First-principles data

1. CH3NH* → CH3* + NH* on Co/Si-terminated CoSi(100): r²SCAN+rVV10//rev-vdW-DF2 (remark: not checked against measurements; the slab's lower magnetic state isn't used) reaction energy with each species adsorbed separately 0.09 eV
2. a-SiCN:H with 39 at.% H (modeled as Si36N22C28H54), reaction Si-C + HF → Si-F + H-C of one molecule with one Si-C bond, at one 1.92 Å bond picked for a low transition state, with the attacked Si bonded to 2 N and 2 C, and the leaving C to 1 H and 3 Si at angles of 93°, 102° and 146° to the bond: r²SCAN+rVV10 (remark: this method missed its lab check on reaction energies; the glass is a bond-switching model) reaction energy ΔE referenced to the isolated molecule and the bare glass, negative if favorable -1.78 eV